Crystal  Case  Theory  Remark  Thermodynamic threshold (T = 0 K) [eV]
appearance of I⁺ from gaseous CHFI under electron impact (co-products: CHF + 2 e⁻)  -  PBE0-D3(BJ)//ωB97X-D3(BJ)  not checked against measurements  12.82
appearance of H⁺ from gaseous GeH₂ under electron impact (co-products: GeH + 2 e⁻)  -  ωB97M-V//ωB97X-D3(BJ)  not checked against measurements  16.35
the gas-phase dissociative ionization e⁻ + In(vinyl)3 → In(vinyl)2⁺ + C2H3 + 2 e⁻  -  B2GP-PLYP-D3(BJ)//ωB97X-D3(BJ)  not checked against measurements  8.99
gas-phase ion-pair formation e⁻ + CoCl(tmeda) → CoCl⁻ + tmeda⁺ + e⁻  tmeda: tetramethylethylenediamine  r2SCAN-D4//ωB97X-D3(BJ)  not checked against measurements  7.37
the gas-phase dissociative electron attachment e⁻ + RhF(OH) → RhF⁻ + OH  -  PBE0-D3(BJ)//ωB97X-D3(BJ)  not checked against measurements; a ground state's spin is unsure  2.14
the gas-phase ion-pair formation e⁻ + MgI2 → MgI⁺ + I⁻ + e⁻  -  PBE0-D3(BJ)//ωB97X-D3(BJ)  not checked against measurements  7.86
the gas-phase dissociative ionization e⁻ + Ru(CO)3(thf) → Ru(CO)3⁺ + THF + 2 e⁻  thf: tetrahydrofuran  ωB97M-V//ωB97X-D3(BJ)  not checked against measurements; far from the other functionals  8.37
gas-phase dissociative electron attachment e⁻ + GeMe2 → GeMe⁻ + CH3  -  r2SCAN-D4//ωB97X-D3(BJ)  not checked against measurements; a structure keeps a stray imaginary mode  1.56
the gas-phase ion-pair formation e⁻ + V(OMe)3 → V(OMe)2⁺ + OCH3⁻ + e⁻  -  PBE0-D3(BJ)//ωB97X-D3(BJ)  not checked against measurements  8.96
gas-phase dissociative ionization e⁻ + LaH(vinyl)2 → LaH(vinyl)⁺ + C2H3 + 2 e⁻  -  CCSD(T)//ωB97X-D3(BJ)  not checked against measurements  8.56
gas-phase CO⁺ formation via e⁻ + RuI(CO)₃ → RuI(CO)₂ + CO⁺ + 2e⁻  -  CCSD(T)//ωB97X-D3(BJ)  not checked against measurements  15.29
dissociative electron attachment to gas-phase LaCl₃(AsH₃) producing LaCl₃⁻ and AsH₃  -  CCSD(T)//ωB97X-D3(BJ)  not checked against measurements  -0.94